Calculated properties

| compound | method | minimum bond length from adsorbed-species carbon to surface rhodium [Å] | minimum bond length from adsorbed-species oxygen to surface rhodium [Å] | longest C–C bond in the adsorbed species [Å] | d(C–O) in the adsorbate [Å] | d(C–F) in the adsorbate [Å] |
|---|---|---|---|---|---|---|
| CC(CF3)O adsorbed on Rh(111) | rev-vdW-DF2 | 1.95 | 2.09 | 1.53 | 1.32 | 1.35 |